1. (110)-oriented ScAlN2 surface (P4/mmm, no. 123), slab thickness = 10.7 Å: DFT-PBEsol ionization potential 3.67 eV
2. ZrGeO4 (I41/a), (001) surface, 7.9 Å film: DFT-PBE ionization potential 7.49 eV
3. AlTaO4 (C2/c), (010) surface, 10.0 Å film: RPBE ionization potential 6.79 eV
4. BiSbSeTe2 (P2/m), sheet, 2 layers: r2SCAN+D3(BJ) ionization potential 5.10 eV
5. (11-20)-oriented yttrium orthoaluminate surface (R-3c, no. 167), slab thickness = 5.3 Å: DFT (r2SCAN) ionization potential 6.57 eV
6. (11-20)-oriented MgZnSe2 surface (R3m, no. 160), slab thickness = 16.6 Å: HSE06@PBE ionization potential 6.57 eV
7. Sn2GeZnO4 (Pm), sheet, 2 layers: vdW-DF-cx (remark: doubtful) ionization potential 4.10 eV
8. (001)-oriented GeSiO4 surface (P2_1/c, no. 14), slab thickness = 9.4 Å: SCAN ionization potential 7.55 eV
9. SnBiSbTe4 (R3m), sheet, 1 layer: rev-vdW-DF2 ionization potential 5.21 eV
10. WSeTe (P6_3mc, no. 186), 2D form, layer count 3: rVV10 (remark: doubtful) ionization potential 5.42 eV
11. (0001)-oriented SiGe surface (P6_3/mmc, no. 194), 19.3 Å layer with hydrogen surface passivation: HSE06@PBE ionization potential 4.77 eV
12. (110)-oriented rutile germanium dioxide surface (P4_2/mnm, no. 136), slab thickness = 6.3 Å: DFT-PBEsol ionization potential 8.08 eV
13. (11-20)-oriented InGaPAs surface (R3m, no. 160), slab thickness = 12.4 Å: r2SCAN+D3(BJ) ionization potential 5.30 eV
14. (11-20)-oriented TiSiC2 surface (P3m1, no. 156), slab thickness = 9.7 Å: HSEsol ionization potential 4.70 eV
15. W2Mo2Te5Se3, sheet: DFT-PBE (remark: doubtful) ionization potential 4.89 eV
16. GaAlNP (P3m1), (11-20) surface, 7.0 Å film: WC ionization potential 5.30 eV